DFT results

## Te4O9 (space group R-3), Au-on-Te substitution (6-fold site), substituted fraction x = 1/8
HSE06+D3(BJ) results
calculated maximum bandgap in the neighbourhood of the Fermi energy: 2.214 eV
calculated E_LUMO − E_HOMO: 0.000 eV
net magnetic moment of the simulation cell (spin only): 1 Bohr magnetons
highest spin moment of any atom: 0.073 Bohr magnetons

## Sr2Ag3ZnAl4 (space group P-4m2)
r²SCAN-L results
DOS near E_F (about ±0.4 eV): 0.463 states/eV per atom

## Ag2Zn2TeO6 (space group C2/m), (010) surface, 13.8 Å film
N12-SX results
E_vac − E_VBM: 5.59 eV

## ordered HfSe1.25Te0.75 (space group Pm), sheet, 2 layers
DFT-LDA results
calculated E_gap: 0.00 eV